DFT results

We ran r²SCAN+SOC on As replacing Si (next to 1 Mo, 5 Si and 4 W) in HfMoSi8W2 in Fmmm (1-in-16 replacement) (remark: doubtful: it includes the strain energy of another functional's geometry) and found that its substitutional energy is 0.7 eV.
We ran optPBE-vdW on neutral F at an interstitial site in BaCoO8Se2 in R-3 (supercell size: 36 atoms) and found that its net spin magnetization integrated over the cell is 10 μB and its largest single-site spin moment (m_max) is 2.791 μB.